Simulation summary

TiMo3SSe7 (Cm) was studied in mBEEF, where its density of states within about 0.4 eV of the Fermi energy equals 0.327 states/eV per atom.
TaRuCoGa (F-43m) was studied in HSE03, where its density of states within about 0.4 eV of the Fermi energy equals 0.291 states/eV per atom, its spin polarization near the Fermi level equals 95.57 % and its maximum site-projected spin moment equals 1.473 μ_B.
ordered PtS$_{0.2}$Se$_{1.6}$Te$_{0.2}$ (P3m1) (biaxially strained by +1% in the (0001) plane) was studied in r2SCAN+D3(BJ), where its density of states within about 0.4 eV of the Fermi energy equals 0.278 states/eV per atom, its E$_{strained}$ − E$_{unstrained}$ equals 2.349 meV per atom and its average in-plane stress (tensile positive) equals 1.659 GPa.
the Ag-Cu-Pt-Sn compound Ag$_2$Cu$_4$Pt$_3$Sn$_3$ (P3m1) was studied in DFT (r2SCAN), where its density of states within about 0.4 eV of the Fermi energy equals 0.287 states/eV per atom.